DFT results

IrCo2RuSi4 (space group Pmmm), pressurized to 5 GPa / r2SCAN / electronic density of states near the Fermi level (within about 0.2 eV) 0.363 states/eV per atom
HfNi2Ru4Zn (space group Amm2), -1.5% (001) biaxial strain / AM05 / electronic density of states near the Fermi level (within about 0.2 eV) 0.925 states/eV per atom